Relaxed structures from a DFT study of an O vacancy near the interface of SiO2 on Si0.5Ge0.5(001) strained to Si

They can include metastable forms and reference structures, such as a clean host or a free molecule. Learned potentials proposed many of the starting structures, and made any amorphous part.

A reaction's end (FGe44H7O68Si89), relaxed in r2SCAN:
209
Lattice="10.8886 0 0 0 10.8886 0 0.5626 0.159 30.5215" pbc="T T T"
O 2.84 8.119 0.101
O 8.336 2.631 0.242
Si 1.665 7.042 0.546
Si 4.39 4.098 0.601
Si 3.921 9.279 0.579
Si 1.286 1.206 0.684
Si 7.254 1.481 0.725
Si 9.11 9.057 0.749
Si 9.397 3.757 0.821
Si 7.477 7.304 0.762
Si 2.792 5.362 1.836
Ge 0.124 8.185 1.944
Ge 5.597 8.202 1.927
Ge 5.698 2.744 2.025
Si 8.282 5.457 2.006
Si 2.794 10.839 1.965
Ge 0.092 2.625 2.142
Si 8.261 10.786 2.107
Ge 4.195 1.346 3.343
Ge 4.188 6.733 3.289
Si 1.525 4.061 3.376
Ge 9.7 6.755 3.422
Si 1.48 9.516 3.405
Ge 9.613 1.244 3.531
Si 6.992 4.111 3.464
Si 6.861 9.522 3.476
Si 2.868 8.149 4.732
Si 2.877 2.737 4.774
Si 8.316 2.735 4.845
Ge 0.169 5.371 4.846
Ge 5.541 5.404 4.821
Si 8.298 8.165 4.787
Ge 0.14 10.785 4.905
Ge 5.519 10.871 4.865
Ge 1.543 1.354 6.215
Ge 6.959 1.367 6.242
Si 4.185 4.056 6.231
Ge 1.566 6.793 6.212
Ge 6.969 6.793 6.215
Si 4.15 9.482 6.217
Si 9.661 4.04 6.252
Si 9.61 9.464 6.261
Si 2.871 5.402 7.643
Si 8.304 5.387 7.619
Ge 0.152 8.155 7.64
Ge 5.581 8.189 7.633
Si 2.84 10.833 7.626
Si 8.293 10.845 7.642
Ge 0.163 2.721 7.664
Ge 5.588 2.755 7.655
Ge 4.187 1.339 9.017
Ge 9.656 6.75 9.033
Ge 9.64 1.329 9.07
Si 1.553 4.061 9.058
Si 6.991 4.077 9.065
Ge 4.212 6.786 9.065
Si 1.516 9.512 9.053
Si 6.956 9.528 9.056
Si 8.314 8.157 10.403
Si 2.901 2.731 10.454
Si 8.319 2.742 10.481
Ge 5.617 5.404 10.486
Ge 11.047 5.372 10.46
Si 2.87 8.197 10.458
Ge 11.036 10.832 10.489
Ge 5.565 10.88 10.453
Si 9.611 9.468 11.834
Ge 1.579 1.347 11.87
Ge 6.93 1.389 11.888
Si 4.239 4.054 11.884
Si 9.681 4.057 11.894
Ge 1.561 6.768 11.856
Ge 7.024 6.807 11.883
Si 4.188 9.562 11.869
Ge 10.989 8.111 13.226
Ge 5.612 8.247 13.22
Si 8.237 10.796 13.194
Ge 11.096 2.729 13.281
Si 2.939 5.408 13.271
Si 8.366 5.411 13.302
Si 2.89 10.882 13.342
Ge 5.582 2.78 13.398
Ge 9.629 1.244 14.513
Ge 4.302 6.848 14.647
Si 1.491 9.435 14.579
Si 1.626 4.076 14.676
Si 6.934 9.539 14.709
Si 7.046 4.145 14.76
Ge 9.674 6.776 14.778
Ge 4.199 1.379 14.861
Si 10.97 10.727 15.873
Si 8.403 2.655 15.979
Si 2.838 8.16 15.999
Ge 11.164 5.388 16.117
Ge 5.864 5.72 16.149
Si 8.311 8.242 16.102
Si 3.063 2.999 16.246
Ge 5.637 10.872 16.243
O 1.122 0.896 16.574
Si 10.111 3.608 17.258
Si 4.285 4.607 17.387
Si 1.87 6.575 17.43
Si 4.014 9.551 17.439
Si 9.483 9.766 17.388
Si 7.354 1.175 17.458
Si 0.838 2.003 17.725
O 2.332 2.658 17.733
Ge 7.027 7.181 17.822
O 3.116 5.634 17.948
O 8.454 10.936 17.943
H 3.093 10.496 18.133
H 9.689 4.003 18.613
O 5.098 3.993 18.66
O 10.052 8.973 18.71
O 6.893 2.041 18.768
O 1.171 7.216 18.757
O 0.356 1.19 19.043
Si 5.443 8.541 18.963
Si 6.416 3.449 19.416
O 7.643 4.518 19.464
Si 10.716 7.715 19.496
O 9.676 6.461 19.59
O 6.007 9.902 19.721
Si 8.095 6.063 19.753
O 5.046 7.526 20.218
Si 11.013 1.339 20.635
O 5.962 3.198 20.93
O 0.8 2.744 21.027
O 11.156 8.252 20.96
O 9.439 1.341 21.063
O 4.704 0.896 21.2
Si 5.721 10.535 21.188
O 0.787 10.904 21.316
O 7.815 6.319 21.359
O 3.36 3.095 21.503
Si 4.796 2.426 21.729
O 7.118 0.17 21.769
Si 4.782 7.797 21.798
O 1.727 5.104 21.851
Si 11.002 9.553 21.915
Si 1.866 3.475 21.993
Si 8.662 0.378 22.122
O 3.262 7.358 22.112
O 5.042 9.366 22.093
O 9.408 9.826 22.1
Si 2.443 6.167 22.84
O 5.801 6.992 22.809
Si 7.286 6.204 22.905
O 5.272 2.528 23.269
O 6.949 4.655 23.326
O 0.798 9.252 23.34
O 1.502 2.924 23.461
O 8.732 1.008 23.599
O 3.542 5.313 23.67
O 1.399 6.771 23.898
Si 6.164 3.516 24.197
H 1.892 3.294 24.263
H 5.725 6.935 24.4
Si 0.585 8.064 24.42
O 9.923 7.663 24.453
Si 8.474 7.12 24.919
Si 8.023 1.2 25.034
O 7.193 2.588 25.025
Si 3.806 5.054 25.239
F 6.122 6.58 25.207
O 5.164 4.191 25.273
O 7.052 10.815 25.362
O 2.569 4.131 25.753
O 7.868 8.37 25.834
O 8.727 5.815 25.893
O 1.103 8.531 25.866
O 3.783 6.472 26.016
O 9.225 1.353 26.107
O 5.318 8.803 26.233
H 2.639 10.518 26.194
Si 6.8 9.507 26.313
O 0.697 2.575 26.707
Si 1.989 9.412 26.905
Si 4.416 7.639 26.969
Si 1.971 3.481 27.111
Si 10.068 2.205 27.185
O 9.305 3.623 27.43
Si 8.944 5.217 27.387
O 3.129 8.436 27.558
O 3.139 2.591 27.785
O 6.914 10.11 27.836
O 5.295 4.144 27.92
O 1.013 10.025 28.042
O 1.588 4.692 28.098
O 10.181 6.026 28.096
O 5.303 6.845 28.082
O 5.399 1.424 28.225
O 7.571 5.441 28.213
O 10.238 1.21 28.463
Si 4.581 2.796 28.49
Si 6.001 5.46 28.576
Si 6.175 0.173 28.932
Si 0.54 5.514 29.009
Si 10.938 10.772 29.1
O 1.382 6.692 29.74
O 9.859 9.708 29.69
O 5.111 10.154 29.763
O 7.259 0.846 29.928
H 7.756 7.224 29.852
O 4.413 3.097 30.079
O 10.813 4.489 30.084
H 2.413 2.22 30.161
O 5.796 5.334 30.19
O 0.877 0.302 30.422

A reaction's end (FGe44H7O68Si89), relaxed in r2SCAN:
209
Lattice="10.8886 0 0 0 10.8886 0 0.5626 0.159 30.5215" pbc="T T T"
O 2.898 8.184 0.178
O 8.432 2.707 0.288
Si 1.339 1.228 0.739
Si 4.38 4.194 0.704
Si 1.733 7.118 0.661
Si 9.158 9.131 0.744
Si 3.956 9.351 0.681
Si 7.303 1.624 0.818
Si 7.527 7.366 0.763
Si 9.534 3.777 0.9
Si 2.8 5.421 1.946
Si 8.36 5.515 1.993
Ge 5.648 8.234 1.959
Ge 0.15 8.269 1.988
Ge 5.735 2.854 2.096
Si 8.283 10.843 2.118
Si 2.826 10.889 2.055
Ge 0.133 2.592 2.245
Ge 4.23 6.784 3.342
Ge 4.239 1.411 3.383
Si 1.541 4.08 3.438
Ge 9.733 6.813 3.442
Si 7.058 4.198 3.494
Si 1.5 9.567 3.469
Si 6.895 9.565 3.492
Ge 9.618 1.248 3.6
Si 2.905 2.771 4.816
Si 2.886 8.182 4.767
Si 8.317 8.203 4.802
Si 8.328 2.77 4.872
Ge 0.171 5.4 4.868
Ge 5.58 5.451 4.854
Ge 5.544 10.902 4.879
Ge 0.149 10.805 4.966
Ge 1.558 1.387 6.237
Si 4.213 4.09 6.247
Ge 1.576 6.812 6.224
Ge 6.988 6.841 6.235
Si 4.165 9.518 6.229
Ge 6.969 1.395 6.256
Si 9.669 4.07 6.271
Si 9.615 9.477 6.292
Si 2.875 5.417 7.645
Si 8.3 5.41 7.621
Ge 0.149 8.155 7.648
Ge 5.581 8.216 7.638
Si 2.842 10.852 7.631
Si 8.29 10.861 7.648
Ge 0.164 2.741 7.67
Ge 5.586 2.765 7.661
Ge 4.18 1.353 9.016
Si 6.984 4.09 9.047
Ge 9.646 6.757 9.034
Si 1.51 9.52 9.036
Ge 9.638 1.341 9.058
Si 1.551 4.074 9.053
Ge 4.208 6.803 9.051
Si 6.95 9.545 9.056
Si 2.882 2.731 10.444
Si 8.301 2.745 10.449
Ge 11.023 5.364 10.442
Si 2.848 8.196 10.431
Si 8.294 8.158 10.393
Ge 5.547 10.882 10.442
Ge 5.598 5.401 10.454
Ge 11.021 10.827 10.462
Ge 1.55 1.337 11.84
Ge 6.915 1.397 11.849
Ge 1.53 6.763 11.812
Ge 6.995 6.79 11.85
Si 9.597 9.469 11.805
Si 4.157 9.555 11.831
Si 9.653 4.043 11.864
Si 4.221 4.057 11.852
Si 8.221 10.805 13.144
Ge 11.044 2.695 13.243
Si 2.885 5.392 13.215
Ge 10.955 8.089 13.184
Ge 5.557 8.211 13.161
Ge 5.56 2.771 13.35
Si 8.325 5.381 13.26
Si 2.849 10.859 13.299
Ge 9.588 1.233 14.511
Si 1.447 9.411 14.534
Si 1.573 4.044 14.606
Ge 4.214 6.834 14.582
Si 6.9 9.517 14.59
Si 7.01 4.117 14.726
Ge 9.635 6.739 14.715
Ge 4.165 1.361 14.78
Si 10.922 10.676 15.839
Si 8.357 2.638 15.987
Ge 11.116 5.343 16.049
Ge 5.753 5.68 16.037
Si 2.777 8.144 15.969
Si 8.249 8.217 15.981
Ge 5.601 10.826 16.108
Si 3.007 2.958 16.154
O 1.098 0.792 16.574
Si 10.114 3.552 17.225
Si 4.193 4.563 17.295
Si 3.979 9.576 17.346
Si 9.417 9.688 17.318
Si 7.283 1.075 17.363
Si 1.794 6.534 17.372
Ge 6.881 7.174 17.604
Si 0.828 1.94 17.686
O 2.316 2.6 17.656
O 3.04 5.591 17.877
O 8.396 10.863 17.869
H 3.082 10.552 18.024
O 4.958 3.87 18.551
H 9.84 3.959 18.616
O 9.955 8.877 18.64
O 6.683 1.834 18.674
O 1.047 7.105 18.702
O 7.585 4.292 18.92
Si 5.352 8.537 18.879
O 0.363 1.186 19.04
Si 6.317 3.313 19.217
Si 7.928 5.864 19.274
O 9.494 6.346 19.422
Si 10.565 7.582 19.408
O 6.012 9.818 19.698
O 4.741 7.556 20.048
Si 10.985 1.211 20.63
O 7.225 5.987 20.712
O 5.972 3.167 20.781
O 10.974 8.061 20.903
O 9.396 1.208 21.009
O 4.711 0.86 21.142
O 0.787 2.553 21.177
Si 5.678 10.456 21.16
O 0.708 10.706 21.215
O 3.368 3.064 21.401
Si 4.815 2.406 21.623
Si 4.604 7.733 21.663
Si 10.893 9.381 21.84
O 7.057 10.97 21.813
O 1.653 4.973 21.896
Si 1.9 3.356 22.023
O 4.923 9.292 22.009
Si 8.62 0.268 22.094
O 3.086 7.311 22.057
O 9.315 9.695 22.056
Si 7.07 6.053 22.319
O 5.65 6.829 22.503
H 8.263 6.768 22.745
Si 2.353 6.094 22.835
O 7.009 4.61 23.079
O 5.283 2.559 23.168
O 0.699 9.11 23.268
O 1.725 2.803 23.53
O 8.809 0.91 23.561
O 3.515 5.3 23.635
O 1.283 6.661 23.91
Si 6.255 3.532 24.029
H 2.151 3.248 24.27
Si 0.563 8.008 24.436
O 9.877 7.719 24.687
F 7.306 7.125 24.782
O 7.272 2.588 24.859
Si 8.161 1.246 24.994
O 5.388 4.334 25.137
Si 4.007 5.158 25.157
O 7.291 10.847 25.499
Si 8.633 7.351 25.62
O 2.821 4.278 25.844
O 4.195 6.615 25.816
O 1.225 8.52 25.809
O 9.368 1.549 26.023
H 2.68 10.563 26.155
O 8.915 5.924 26.307
O 5.634 8.858 26.291
O 0.781 2.773 26.638
O 8.247 8.59 26.589
Si 7.016 9.668 26.582
Si 4.646 7.721 26.909
Si 2.101 9.409 26.851
Si 2.037 3.667 27.114
Si 10.212 2.284 27.176
O 3.305 8.468 27.436
O 9.425 3.631 27.648
Si 9.005 5.194 27.743
O 3.062 2.724 27.929
O 5.217 4.257 27.97
O 1.563 4.908 28.023
O 1.135 9.938 28.042
O 6.936 10.346 28.038
O 5.44 6.916 28.083
O 5.324 1.548 28.302
O 10.435 1.193 28.359
O 7.566 5.313 28.447
Si 4.522 2.918 28.584
O 10.12 6.045 28.57
Si 5.987 5.512 28.673
Si 6.124 0.369 29.081
Si 11.082 10.766 29.066
Si 0.644 5.542 29.185
O 9.953 9.772 29.688
O 1.495 6.735 29.851
H 7.761 7.31 29.859
O 5.09 10.309 29.889
O 7.202 1.079 30.034
O 4.418 3.199 30.175
O 11.142 4.391 30.243
H 2.471 2.319 30.297
O 5.707 5.466 30.273
O 1.026 0.322 30.375

A reaction's end (FGe44H7O68Si89), relaxed in HSE06:
209
Lattice="10.8886 0 0 0 10.8886 0 0.5626 0.159 30.5215" pbc="T T T"
O 2.842 8.121 0.125
O 8.343 2.636 0.259
Si 4.402 4.117 0.593
Si 1.667 7.047 0.567
Si 3.914 9.28 0.617
Si 1.312 1.202 0.694
Si 7.26 1.495 0.752
Si 9.404 3.762 0.829
Si 7.495 7.32 0.777
Si 9.129 9.081 0.755
Si 2.798 5.366 1.841
Ge 5.606 8.201 1.942
Ge 5.7 2.763 2.036
Si 8.289 5.465 2.016
Ge 0.128 8.196 1.963
Si 2.788 10.832 2
Ge 0.095 2.615 2.144
Si 8.264 10.793 2.122
Ge 4.189 6.734 3.299
Ge 4.196 1.355 3.352
Si 1.529 4.058 3.376
Ge 9.7 6.763 3.434
Si 1.476 9.516 3.434
Ge 9.613 1.249 3.546
Si 6.996 4.124 3.475
Si 6.865 9.525 3.486
Si 2.868 8.147 4.743
Si 2.875 2.742 4.782
Ge 0.171 5.369 4.846
Ge 5.539 5.408 4.832
Si 8.295 8.169 4.796
Si 8.312 2.742 4.852
Ge 0.133 10.788 4.923
Ge 5.519 10.876 4.87
Ge 1.54 1.359 6.225
Ge 6.957 1.371 6.248
Si 4.18 4.059 6.239
Ge 1.564 6.79 6.218
Ge 6.965 6.798 6.224
Si 4.145 9.485 6.22
Si 9.658 4.044 6.255
Si 9.6 9.466 6.273
Si 8.299 5.386 7.621
Ge 0.145 8.152 7.641
Ge 5.571 8.193 7.637
Si 2.834 10.831 7.629
Si 8.284 10.846 7.649
Ge 0.154 2.724 7.668
Ge 5.582 2.756 7.658
Si 2.865 5.4 7.65
Ge 4.179 1.339 9.017
Ge 9.647 6.749 9.034
Ge 9.629 1.332 9.074
Si 1.544 4.062 9.061
Si 6.985 4.077 9.066
Ge 4.201 6.79 9.07
Si 1.507 9.51 9.053
Si 6.945 9.531 9.059
Si 2.889 2.73 10.45
Si 8.299 8.155 10.397
Si 8.305 2.742 10.484
Ge 5.607 5.404 10.482
Ge 11.036 5.372 10.462
Si 2.854 8.198 10.462
Ge 11.023 10.828 10.486
Ge 5.553 10.879 10.456
Si 9.591 9.466 11.824
Ge 1.567 1.344 11.862
Ge 6.914 1.389 11.892
Si 4.223 4.053 11.875
Si 9.665 4.059 11.893
Ge 1.545 6.769 11.862
Ge 7.01 6.807 11.88
Si 4.169 9.563 11.868
Ge 10.959 8.112 13.223
Ge 5.592 8.243 13.214
Si 8.22 10.784 13.189
Ge 11.082 2.724 13.27
Si 2.926 5.402 13.265
Si 8.348 5.411 13.298
Si 2.871 10.881 13.338
Ge 5.56 2.782 13.393
Ge 9.616 1.236 14.498
Ge 4.288 6.838 14.642
Si 1.463 9.439 14.569
Si 1.61 4.068 14.664
Si 6.914 9.532 14.704
Si 7.025 4.145 14.752
Ge 9.644 6.777 14.779
Ge 4.175 1.381 14.856
Si 10.943 10.724 15.872
Si 8.384 2.648 15.95
Si 2.802 8.146 15.969
Ge 11.14 5.375 16.094
Si 8.268 8.229 16.113
Si 3.035 2.998 16.245
Ge 5.852 5.717 16.153
Ge 5.617 10.872 16.226
O 1.079 0.891 16.589
Si 10.074 3.606 17.24
Si 7.334 1.184 17.438
Si 4.261 4.605 17.384
Si 1.84 6.564 17.406
Si 3.974 9.548 17.386
Si 9.445 9.76 17.378
Si 0.805 2.007 17.73
O 2.295 2.661 17.722
O 3.091 5.637 17.925
Ge 6.999 7.165 17.856
O 8.426 10.94 17.925
H 3.06 10.488 18.092
H 9.605 4.029 18.572
O 6.878 2.077 18.728
O 5.077 4.017 18.666
O 1.121 7.2 18.72
O 10.015 8.957 18.689
Si 5.357 8.522 18.922
O 11.232 1.212 19.06
Si 6.378 3.447 19.431
Si 10.685 7.709 19.479
O 7.589 4.528 19.564
O 9.642 6.464 19.612
O 5.876 9.898 19.683
Si 8.068 6.069 19.836
O 4.912 7.53 20.17
Si 10.987 1.34 20.649
O 5.882 3.107 20.911
O 11.166 8.26 20.922
O 9.413 1.345 21.059
O 0.756 2.74 21.067
Si 5.676 10.515 21.155
O 4.615 0.824 21.295
O 0.768 10.907 21.326
O 7.84 6.363 21.439
O 7.084 0.193 21.648
O 3.304 3.045 21.564
Si 4.739 2.376 21.767
O 1.688 5.101 21.804
Si 4.725 7.71 21.767
Si 10.967 9.546 21.882
Si 1.817 3.482 22.019
O 9.374 9.812 21.991
Si 8.619 0.349 22.072
O 3.189 7.372 22.111
O 5.132 9.277 22.109
O 5.687 6.822 22.71
Si 2.379 6.158 22.815
Si 7.186 6.186 22.947
H 6.32 9.131 23.15
O 5.26 2.517 23.29
O 7.019 4.587 23.269
O 0.701 9.227 23.332
O 1.43 2.999 23.506
O 8.671 0.93 23.564
O 3.459 5.259 23.616
F 7.173 9.038 23.556
O 1.319 6.745 23.867
Si 6.219 3.491 24.163
H 1.861 3.368 24.281
O 9.83 7.628 24.441
Si 0.494 8.028 24.396
Si 8.084 1.184 25.038
O 7.204 2.543 25.014
Si 8.408 7.074 24.972
O 5.289 4.317 25.195
Si 3.891 5.103 25.153
O 7.191 10.811 25.534
O 2.697 4.223 25.813
O 4.036 6.566 25.793
O 1.031 8.478 25.842
O 8.704 5.746 25.905
O 9.359 1.421 25.999
O 7.842 8.229 26.02
H 2.606 10.441 26.124
O 5.371 8.838 26.238
Si 6.867 9.478 26.405
O 0.771 2.657 26.691
Si 4.478 7.652 26.905
Si 1.967 9.339 26.853
Si 10.153 2.224 27.142
Si 2.05 3.537 27.127
Si 8.967 5.187 27.404
O 9.341 3.6 27.451
O 3.125 8.352 27.46
O 3.182 2.601 27.795
O 5.359 4.114 27.904
O 6.924 10.049 27.942
O 5.325 6.81 28.015
O 1.038 9.952 28.026
O 1.646 4.715 28.142
O 10.215 6.004 28.081
O 5.425 1.402 28.241
O 7.608 5.425 28.249
O 10.315 1.181 28.379
Si 4.627 2.786 28.493
Si 6.028 5.447 28.56
Si 6.181 0.162 28.983
Si 0.559 5.516 29.025
Si 10.99 10.757 29.066
O 9.897 9.737 29.703
O 1.373 6.703 29.769
O 5.093 10.181 29.816
H 7.775 7.229 29.869
O 7.256 0.85 29.97
O 4.454 3.107 30.073
O 10.818 4.499 30.095
H 2.498 2.247 30.235
O 5.782 5.357 30.169
O 0.953 0.32 30.355

A reaction's end (FGe44H7O68Si89), relaxed in HSE06:
209
Lattice="10.8886 0 0 0 10.8886 0 0.5626 0.159 30.5215" pbc="T T T"
O 2.901 8.181 0.199
O 8.424 2.714 0.311
Si 1.343 1.22 0.745
Si 4.387 4.204 0.708
Si 1.737 7.116 0.673
Si 3.955 9.348 0.701
Si 7.302 1.625 0.834
Si 7.536 7.37 0.786
Si 9.166 9.138 0.755
Si 9.526 3.78 0.919
Si 2.809 5.427 1.956
Si 8.357 5.516 2.013
Ge 5.652 8.234 1.974
Ge 0.152 8.268 2
Ge 5.728 2.853 2.106
Si 8.285 10.845 2.128
Si 2.816 10.879 2.07
Ge 0.137 2.59 2.249
Ge 4.231 1.41 3.39
Si 1.546 4.081 3.44
Ge 4.232 6.787 3.355
Si 7.052 4.199 3.504
Ge 9.732 6.815 3.454
Si 1.497 9.563 3.485
Si 6.898 9.568 3.501
Ge 9.619 1.25 3.608
Si 2.902 2.774 4.822
Si 2.885 8.182 4.777
Si 8.316 8.206 4.808
Si 8.325 2.773 4.875
Ge 0.173 5.398 4.87
Ge 5.577 5.451 4.864
Ge 5.54 10.904 4.883
Ge 0.145 10.804 4.975
Ge 1.556 1.389 6.241
Ge 1.576 6.81 6.229
Ge 6.986 6.842 6.24
Si 4.162 9.52 6.233
Ge 6.967 1.396 6.258
Si 4.208 4.09 6.253
Si 9.666 4.071 6.271
Si 9.609 9.477 6.298
Si 2.872 5.415 7.649
Si 8.299 5.409 7.62
Ge 0.145 8.153 7.647
Ge 5.577 8.218 7.64
Si 2.839 10.852 7.632
Ge 0.159 2.742 7.671
Ge 5.582 2.765 7.661
Si 8.285 10.861 7.65
Ge 4.176 1.353 9.016
Si 6.983 4.09 9.044
Ge 9.641 6.757 9.034
Si 1.506 9.519 9.032
Ge 9.632 1.342 9.058
Si 1.548 4.074 9.053
Ge 4.203 6.805 9.053
Si 6.946 9.546 9.056
Si 2.876 2.731 10.44
Si 8.294 2.746 10.447
Ge 5.595 5.4 10.449
Ge 11.019 5.365 10.439
Si 2.841 8.198 10.428
Si 8.289 8.159 10.389
Ge 5.544 10.882 10.44
Ge 11.017 10.825 10.456
Ge 1.546 1.334 11.834
Ge 6.91 1.398 11.849
Si 4.215 4.057 11.844
Ge 1.524 6.766 11.811
Ge 6.991 6.79 11.844
Si 9.591 9.469 11.798
Si 4.148 9.558 11.824
Si 9.646 4.044 11.857
Ge 5.546 8.21 13.149
Si 8.217 10.801 13.137
Ge 11.037 2.694 13.23
Si 2.882 5.39 13.205
Ge 10.948 8.093 13.18
Ge 5.548 2.77 13.343
Si 8.318 5.381 13.251
Si 2.843 10.857 13.293
Ge 9.585 1.232 14.501
Si 1.444 9.415 14.531
Si 1.566 4.043 14.588
Ge 4.205 6.834 14.573
Si 6.89 9.514 14.576
Si 7.001 4.117 14.711
Ge 9.624 6.74 14.706
Ge 4.154 1.359 14.775
Si 10.913 10.674 15.833
Si 8.344 2.636 15.964
Ge 11.111 5.342 16.025
Ge 5.745 5.678 16.025
Si 2.771 8.142 15.96
Si 8.226 8.211 15.967
Si 2.986 2.957 16.143
Ge 5.594 10.821 16.095
O 1.075 0.771 16.604
Si 10.099 3.554 17.195
Si 7.276 1.076 17.343
Si 4.179 4.559 17.279
Si 3.976 9.572 17.337
Si 9.397 9.682 17.293
Si 1.787 6.53 17.355
O 2.292 2.605 17.638
Ge 6.867 7.168 17.6
Si 0.807 1.946 17.682
O 8.389 10.864 17.841
O 3.03 5.589 17.857
H 3.078 10.55 18.007
O 4.95 3.866 18.528
O 6.675 1.838 18.647
H 9.811 3.972 18.578
O 9.939 8.864 18.605
O 1.033 7.105 18.677
O 7.568 4.289 18.921
Si 5.339 8.534 18.877
O 11.225 1.237 19.053
Si 6.301 3.308 19.203
Si 7.925 5.857 19.271
O 9.489 6.342 19.399
Si 10.553 7.58 19.382
O 5.993 9.81 19.699
O 4.728 7.554 20.041
Si 10.967 1.224 20.641
O 7.246 5.986 20.715
O 5.943 3.151 20.761
O 10.96 8.072 20.87
O 9.383 1.211 21.03
O 4.704 0.844 21.153
O 0.769 2.551 21.214
Si 5.669 10.441 21.163
O 0.693 10.709 21.193
O 3.351 3.039 21.415
Si 4.803 2.392 21.621
Si 4.599 7.722 21.655
Si 10.885 9.383 21.815
O 7.051 10.948 21.809
O 1.652 4.96 21.925
Si 1.893 3.344 22.049
O 4.916 9.278 22.01
O 9.312 9.691 22.047
Si 8.609 0.256 22.1
O 3.086 7.295 22.051
Si 7.069 6.044 22.317
O 5.649 6.819 22.485
Si 2.352 6.093 22.846
H 8.259 6.754 22.76
O 6.997 4.603 23.073
O 5.283 2.552 23.158
O 0.7 9.109 23.237
O 8.788 0.882 23.571
O 1.73 2.791 23.555
O 3.51 5.31 23.655
O 1.285 6.677 23.91
Si 6.248 3.524 24.023
H 2.144 3.242 24.293
Si 0.579 8.033 24.426
O 9.902 7.752 24.713
O 7.267 2.584 24.849
F 7.339 7.165 24.778
Si 8.155 1.246 25.001
O 5.378 4.318 25.132
Si 4.009 5.156 25.17
O 7.288 10.861 25.534
Si 8.652 7.379 25.632
O 4.216 6.607 25.83
O 1.265 8.57 25.774
O 2.819 4.288 25.862
O 9.372 1.567 26.011
H 2.717 10.597 26.195
O 8.926 5.948 26.311
O 5.645 8.852 26.311
O 8.257 8.609 26.605
Si 7.018 9.673 26.604
O 0.79 2.773 26.654
Si 4.653 7.717 26.92
Si 2.121 9.429 26.852
Si 2.045 3.666 27.13
Si 10.213 2.288 27.171
O 3.311 8.469 27.431
O 9.43 3.64 27.636
Si 9.016 5.202 27.737
O 3.08 2.726 27.93
O 5.244 4.249 27.98
O 1.132 9.937 28.034
O 1.573 4.892 28.055
O 5.436 6.909 28.097
O 6.924 10.341 28.062
O 10.426 1.185 28.343
O 5.328 1.549 28.333
O 7.58 5.328 28.442
Si 4.532 2.924 28.595
O 10.136 6.042 28.565
Si 6.002 5.51 28.679
Si 6.123 0.368 29.107
Si 11.084 10.767 29.059
Si 0.648 5.538 29.2
O 9.965 9.776 29.702
O 1.501 6.726 29.87
H 7.774 7.303 29.884
O 5.091 10.316 29.92
O 7.205 1.073 30.055
O 4.406 3.224 30.179
H 2.513 2.307 30.324
O 11.126 4.404 30.263
O 5.73 5.461 30.279
O 1.034 0.338 30.354
